At the HSE06 on r2SCAN geometries level, Si-site Nb in the core of the 90° Si-core Shockley partial in cubic silicon carbide (space group F-43m, cubic) (Burgers vector 1/6⟨112⟩, line along ⟨110⟩, glide plane (111), core structure: glide set, with the double-period reconstruction, one defect per 12.3 Å of line) (remark: not checked against measurements) shows a most stable charge state at the dislocation core with the Fermi level at mid-gap of 1 e, a most stable charge state in the bulk with the Fermi level at mid-gap of 1 e and a core-site defect level (+1/0) above bulk E_v of 1.68 eV.

According to HSE06 on r2SCAN geometries, Ga-site As at a perfect (undissociated) screw dislocation in cubic gallium phosphide (space group F-43m, cubic) (Burgers vector 1/2⟨110⟩, line along ⟨110⟩, core structure: glide set, reconstructed with a double period, one defect per 15.4 Å of line) (remark: not checked against measurements) has a most stable charge state at the dislocation core with the Fermi level at mid-gap of 0.00 e, a most stable charge state in the bulk with the Fermi level at mid-gap of 1 e, a core-site defect level (+2/0) above bulk E_v of 0.96 eV, a core-site defect level (0/-2) above bulk E_v of 1.38 eV, a Fermi level above the bulk VBM at which the defect in the bulk changes between charge states +2 and +1 of 0.80 eV and a Fermi level above the bulk VBM at which the defect in the bulk changes between charge states +1 and 0 of 1.19 eV.